Calculated properties

O2(a) → 2 O(a) over Rh(211); harmonic transition-state theory on RPBE//rev-vdW-DF2 (remark: it probably has a faster way to split); log10 of the forward rate constant in s⁻¹ at 200 °C 10.9; log10 of the forward rate constant in s⁻¹ at 300 °C 11.3; log10 of the forward rate constant in s⁻¹ at 400 °C 11.6; lg(k_rev/s⁻¹) at 300 °C, site-normalised, unit coverages -9.2; log10 of the reaction probability per incident gas molecule at 300 °C 0.0
surface reaction Ru(CH2CHCH2)_ads → Ru(CH2CHCH)_ads + H_ads on single-crystal Ru(0001); harmonic transition-state theory on optB88-vdW//rev-vdW-DF2 (remark: the same calculation in rev-vdW-DF2 missed its lab check on barriers); log10 of the forward rate constant in s⁻¹ at 200 °C 7.8; log10 of the forward rate constant in s⁻¹ at 300 °C 8.5; log10 of the forward rate constant in s⁻¹ at 400 °C 9.0; lg(k_rev/s⁻¹) at 300 °C, site-normalised, unit coverages 7.6
surface reaction CH3CH2OH_ads → CH2CH2OH_ads + H_ads on single-crystal Mo(110); harmonic transition-state theory on optB88-vdW//rev-vdW-DF2 (remark: the same calculation in rev-vdW-DF2 missed its lab check on barriers); log10 of the forward rate constant in s⁻¹ at 200 °C 6.2; log10 of the forward rate constant in s⁻¹ at 300 °C 7.2; log10 of the forward rate constant in s⁻¹ at 400 °C 8.0; lg(k_rev/s⁻¹) at 300 °C, site-normalised, unit coverages 3.0; log10 of the reaction probability per incident gas molecule at 300 °C -1.5
surface reaction Ir(acac)2(ads) + H(ads) → Ir(acac)(ads) + Hacac(ads) on Ir(111), Hacac: acetylacetone (enol), acac: acetylacetonate; harmonic transition-state theory on optB88-vdW//rev-vdW-DF2 (remark: the same calculation in rev-vdW-DF2 missed its lab check on barriers; the saddle is only one stage's, and another may be higher; the barrier may be too low, as DFT didn't follow the whole path; DFT didn't follow the whole path); log10 k_fwd (s⁻¹ per site, unit coverages) at 200 °C 1.1; log10 k_fwd (s⁻¹ per site, unit coverages) at 300 °C 3.2; log10 k_fwd (s⁻¹ per site, unit coverages) at 400 °C 4.6; lg(k_rev/s⁻¹) at 300 °C, site-normalised, unit coverages 4.9